Computed values

Calculations on an F atom (bonded to Al of the surface; one of 2 alike) of reacted MoF6 (split into F4Mo (on Al) and 2 × F (on Al)) on clean Al(111) (coverage 0.91 per nm²) with PBEsol ΔSCF on r2SCAN+rVV10 geometries (remark: its lab check passed, but had no case like this; other products may be lower) yield a BE(F 1s) relative to the Fermi edge with single-line experimental calibration of 683.78 eV.

Calculations on an F atom (bonded to Ti of the surface) of reacted F2 (split into 2 × F (on Ti)) on chlorinated rutile TiO2(110), with 2.6 terminal Cl and 2.6 bridging Cl per nm² (coverage 0.87 per nm²) with r2SCAN ΔSCF on r2SCAN+rVV10 geometries (remark: its lab check passed, but had no case like this; other products may be lower) yield an EB(F 1s) (adsorbate-free surface E_vac = 0, calibrated to one experimental line) of 690.44 eV.

Calculations on a surface F atom (bonded to 2 Hf, and to Ti of the adsorbate; 1.7 Å below the adsorbate-free surface's top heavy atom) beside intact adsorbed TiCl4 on a-HfO₂ (6.7 F/nm²) (coverage 0.84 per nm²) with PBEsol ΔSCF on r2SCAN+rVV10 geometries (remark: its lab check passed, but had no case like this; one small patch, and a learned potential made the glass; the surface is metastable, as it has a lower form; a bond of the surface opens) yield an EB(F 1s) (adsorbate-free surface E_vac = 0, calibrated to one experimental line) of 690.85 eV.

With r2SCAN ΔSCF on r2SCAN+rVV10 geometries, we obtain for an F atom (bonded to B; one of 2 alike) of intact adsorbed BF3 on bare GaN(101̄0) surface (coverage 1.01 per nm²) (remark: its lab check passed, but had no case like this; partly dissociated, with a bond stretched by over 18%) an EB(F 1s) (adsorbate-free surface E_vac = 0, calibrated to one experimental line) of 690.48 eV.

With PBEsol ΔSCF on r2SCAN+rVV10 geometries, we obtain for an F atom (bonded to C; F-C 1.33 Å) of intact adsorbed octafluorocyclobutane on bare AlN(101̄0) surface (coverage 1.08 per nm²) (remark: its lab check passed, but had no case like this; less sure, as electrons probably drifted into a level that the hole pulls down) an EB(F 1s) (adsorbate-free surface E_vac = 0, calibrated to one experimental line) of 694.11 eV.

Calculations on an F atom (in CF2; bonded to C; one of 2 alike) of reacted CF4 (split into CF2 (on N) and 2 × F (on Si)) on bare β-Si₃N₄ (0001) surface (coverage 0.67 per nm²) with PBEsol ΔSCF on r2SCAN+rVV10 geometries (remark: its lab check passed, but had no case like this; the surface is metastable, as it has a lower form; other products may be lower) yield an EB(F 1s) (adsorbate-free surface E_vac = 0, calibrated to one experimental line) of 693.57 eV.

Calculations on a surface F atom (bonded to Si, and to Al of the adsorbate; level with the adsorbate-free surface's top heavy atom) beside intact adsorbed AlMe2(OiPr) on Si(100)-(2×1) with two F atoms per dimer, one at each end (coverage 0.85 per nm²) with PBEsol ΔSCF on r2SCAN+rVV10 geometries (remark: its lab check passed, but had no case like this; at best metastable, as a reacted form is lower) yield an EB(F 1s) (adsorbate-free surface E_vac = 0, calibrated to one experimental line) of 693.03 eV.